- sapphire (Al2O3), interstitial copper atom, charge +3, spin 1, about S6 symmetry, nucleus: Al with 6 O at 1.81 to 2.12 Å, 3.73 Å from the atom with the most spin, mean of 6 alike: DD-PBE0 on HSE06 geometries (remark: the isotropic part lacks core polarization) isotropic ²⁷Al HFCC -0.34 MHz, axial hyperfine coupling constant b of ²⁷Al with A∥ = a + 2b 0.55 MHz
- wurtzite AlN, complex formed by an interstitial hydrogen atom and a native nitrogen interstitial, charge +1, spin 1/2, about C1 symmetry, nucleus: Al with 4 N at 1.85 to 1.87 Å, 1.85 Å from the atom with the most spin: DD-PBE0 on HSE06 geometries (remark: the isotropic part lacks core polarization) isotropic ²⁷Al HFCC -23.3 MHz, axial hyperfine coupling constant b of ²⁷Al with A∥ = a + 2b 0.55 MHz